| Crystal | Space group | System | Functional | Remark | M<sub>tot</sub> per cell [Bohr magnetons] | Largest single-site spin moment (m<sub>max</sub>) [Bohr magnetons] |
|---|---|---|---|---|---|---|
| thiogallate-type Al<sub>2</sub>CdS<sub>4</sub> | - | gold substitutional on cadmium (AuCd), 1 of 5 replaced | r²SCAN | - | 1 | 0.292 |
| CsBC7 | Amm2 | neutral B vacancy, 36-atom cell | WC | - | 1 | 0.437 |
| AlSc<sub>3</sub>O<sub>6</sub> | No. 146 | neutral fluorine at an interstitial site (F<sub>i</sub>), periodic cell with 40 atoms | r²SCAN+D3(BJ) | - | 1 | 0.152 |
| WSTe | P-6m2 | neutral S vacancy, 24-atom cell | HSEsol | doubtful | 0.481 | 0.080 |